Calculated properties

According to r2SCAN+rVV10, HfCl4 adsorbed on a full inhibitor layer of bis(dimethylamino)dimethylsilane (bound by SiMe2(NMe2)2 + 2 H* → SiC4H13N* + C2H7N; 2.0 per nm²), less one molecule per cell, on amorphous WO3 with 4.1 OH per nm² (a model of tungsten's native oxide) (1.46 nm² cell) (remark: one patch of a glass that a learned potential made) has a nearest-neighbor distance from the molecule's Cl to inhibitor H of 2.42 Å, a shortest hafnium–oxygen distance, from the molecule to the surface of 2.07 Å, a height of the precursor Hf atom above the topmost heavy atom of the undisturbed layer of -1.2 Å and a total Bader charge of the adsorbed molecule of -0.17 e.
At the r2SCAN on r2SCAN+rVV10 geometries level, an O atom (bonded to C and Al; accepting 2 H bonds from N) of intact adsorbed AlMe2(OiPr) on amorphous Si3N4 slab terminated by NH2 (4.3 nm⁻²) and NH (4.3 nm⁻²) (adsorption density 0.86 nm⁻²) (remark: one small patch, and a learned potential made the glass; the surface is metastable, as it has a lower form) shows an atoms-in-molecules (AIM) charge on O in the ground state of -1.38 e, a q_Bader(O) with the core hole (hole charge included) of -0.79 e and a Bader electrons gained by the adsorbate upon core-hole creation (overestimates the charge transfer) of 0.11.
According to LAK + Landauer transport, fcc Cu bicrystal with an asymmetric 52.2° Σ75 boundary (3 -4 0)∥(2 -11 10) and interstitial F at the boundary (site no. 2 of 62 in order of increasing energy from a machine-learning potential, 1.04 solutes per nm²) (remark: the same calculation in r2SCAN missed its lab check on pure metals' clean boundaries; the solute changed the boundary's structure) has a segregation-induced change in GB specific resistance of 0.075 fΩ m², an area-specific resistance of 0.277 fΩ m², a mean electron reflection probability of 24.4 % and a Landauer conductance per unit area of 0.8816 ×10¹⁵ S/m².
At the r2SCAN-D4//ωB97X-D3(BJ) level, the gas-phase ion-pair formation e⁻ + Te(SiMe3)F → TeF⁻ + SiMe3⁺ + e⁻ (remark: not checked against measurements) shows a thermodynamic energy threshold E_thr at 0 K of 6.94 eV.